First-principles data

At the r2SCAN+rVV10 level, Cs$_2$K$_3$TlI$_6$ (space group C2/m) shows a volume per atom of 47.1 Å³/atom.
At the DFT (r2SCAN) level, SrAg$_4$In (space group F$\bar{4}$3m) shows an intraband plasma frequency of 5.04 eV, a Fermi-surface rms average of v$_F$ of 6.75 ×10⁵ m/s and a resistivity–mean free path product (ρλ) of 13.9 ×10⁻¹⁶ Ω m².
According to DFT (r2SCAN), Y$_6$InSe$_3$S$_2$ (space group C2/m) has a real part of the dielectric function at 633 nm of -2.2 and an imaginary part of the relative permittivity at 633 nm of 7.5.
At the r2SCAN shifted to the HSE06 gap level, zinc antimonate (ZnSb$_2$O$_6$) (space group P$\bar{3}$1m) shows a static index of refraction (electronic only) of 1.94, an electronic contribution to the dielectric constant of 3.75, a refractive index at 589 nm of 1.97, a zero-frequency electronic birefringence Δn(0) of 0.075, a birefringence value (Δn) at λ = 589 nm of 0.072 and an Abbe's number of 34.
According to DFT (r2SCAN), Ti$_6$CoSn$_2$ (space group P$\bar{6}$2m) has a ΔE$_f$ of -0.34 eV per atom.
At the DFT (r2SCAN) level, Sr2RhTaO6 (space group I4/m) shows an energy separation between the two highest valence bands of 0.00 eV.
According to hybrid DFT (HSE06), BaAl$_4$Te$_7$ (space group Pc) has a computed energy band gap of 2.37 eV.
According to DFT (r2SCAN), K$_2$SrTa$_2$O$_7$ (space group I4/mmm) has an in-plane electron effective mass m*$_{ab}$ of 0.31 m0.
At the DFT (r2SCAN) level, Sr2NiRuZn6 (space group R-3m) shows an optical reflectivity R at 450 nm of 45 %, an optical reflectivity R at 550 nm of 47 %, an optical reflectivity R at 633 nm of 47 % and an optical reflectivity R at 650 nm of 47 %.
At the r2SCAN+rVV10 shifted to the HSE06 gap level, RaSeF (space group C2/m) shows an E$_{onset}$ (direct absorption, α = 1/μm) of 2.97 eV, a computed onset–gap separation (E$_{onset}$ − E$_{gap}$) of 0.21 eV, an E$_{onset}$ (direct absorption, α = 10/μm) of 3.50 eV, an α at 589 nm (direct transitions only) of 0.00 per μm and an ideal solar cell efficiency η (thickness L = 0.5 μm, direct absorption) of 4.4 %.
According to DFT (r2SCAN), HfZrCSb (space group P6$_3$mc) has a volume per atom of 17.7 Å³/atom.
According to DFT (r2SCAN), HfTi$_5$Al$_3$ (space group P6$_3$/mcm) has a ρλ figure of merit along the worst transport axis of 28.2 ×10⁻¹⁶ Ω m².
At the DFT (r2SCAN) level, MgRuSn$_4$ (space group I4/mcm) shows a computed energy band gap of 0.00 eV.
At the r2SCAN+rVV10 level, AgBi$_2$SbS$_5$ (space group Cmc2$_1$) shows an E above hull of 51 meV per atom, an atomization energy per atom of 3.25 eV per atom, a theoretical density of 6.09 g/cm3 and a formation enthalpy with spin-orbit coupling of -0.250 eV per atom.
According to DFT (r2SCAN), CoRh$_2$ (space group Cm) has a shortest Co–Rh bond length of 2.54 Å and a d$_{NN}$(Rh–Rh) of 2.59 Å.
According to DFT (r2SCAN), Pd$_2$Ag$_9$Au (space group P$\bar{1}$) has a ⟨q$_{Bader}$⟩(Pd) of -0.18 e, a ⟨q$_{Bader}$⟩(Ag) of 0.07 e and a ⟨q$_{Bader}$⟩(Au) of -0.31 e.
According to DFT (r2SCAN), La$_2$MgIn (space group Pmmm) has an average Bader volume per La atom of 28.9 Å³, an average Bader volume per Mg atom of 27.7 Å³ and an average Bader volume per In atom of 37.9 Å³.
According to r2SCAN+U, V$_3$O$_5$F$_3$ (space group Cc) has an E$_{VBM}$ − E$_{VBM}$(opposite spin) of 1.70 eV and an opposite-spin CBM relative to the overall CBM of 0.56 eV.
At the r2SCAN+rVV10 level, BaInSb (space group Pnma) shows an imaginary part of the interband dielectric function at 3 eV of 14 and an imaginary part of the interband dielectric function at 5 eV of 6.4.
At the DFT (r2SCAN) level, Mg$_2$IrPt (space group Fm$\bar{3}$m) (remark: metallic, and in good metals electrons carry most of the heat) shows a B/G ratio of 1.95, a speed of sound (longitudinal) of 4.56 km s⁻¹, a transverse wave speed c$_T$ of 2.52 km s⁻¹, an average speed of sound of 2.81 km s⁻¹, a Debye temperature θ$_D$ of 339 K and a minimal lattice thermal conductivity (k$_{min}$) of 0.88 W/(m K).
According to r2SCAN+U+rVV10, FeZrI$_6$ (space group P$\bar{3}$1m) has an EFG tensor eigenvalue V$_{zz}$ for I of -25.0 ×10²¹ V/m², an EFG asymmetry parameter η at the I site of 0.61, an absolute value of eQV_zz/h at the iodine nucleus of 416 MHz and a maximum iodine nuclear quadrupole resonance (NQR) frequency of 117 MHz.
According to DFT (r2SCAN), MoMnFe$_4$ (space group F$\bar{4}$3m) has a volume per atom of 12.8 Å³/atom.
According to DFT (r2SCAN), La$_2$NiCu$_5$ (space group Cmcm) has a spectral width of the hyperbolic regime of 0.00 eV and an absorptive part ε$_2$ of the interband dielectric function averaged from 800 to 2500 nm of 46.
At the DFT (r2SCAN) level, SrHgCdF$_6$ (space group P$\bar{3}$1c) shows an occupation n_5d per Hg atom of 9.9, a barycentre of the filled part of the Hg 5d band referenced to the valence band edge E$_v$ of -3.41 eV, an occupation n_4d per Cd atom of 10, a barycentre of the filled part of the Cd 4d band referenced to the valence band edge E$_v$ of -4.98 eV, an occupation n_2p per F atom of 5.8 and a barycentre of the filled part of the F 2p band referenced to the valence band edge E$_v$ of -1.88 eV.